Computed values

| compound | case | theory | remark | ionisation energy [eV] |
|---|---|---|---|---|
| Sb₂SeTe₂ | 2D form, -1.5% equibiaxial in-plane strain | DFT-LDA | doubtful | 5.44 |
| WTe₂ | 2D form | DFT (PBE) | - | 4.65 |